Simulation summary

## InGa5B2As8 in R3m
r2SCAN+SOC results
ΔH_f: -0.18 eV atom⁻¹

## tetragonal MgRbSb in P4/nmm
PET-OMat-S+D3(BJ) (machine-learned potential) results
ΔH_f: -0.57 eV atom⁻¹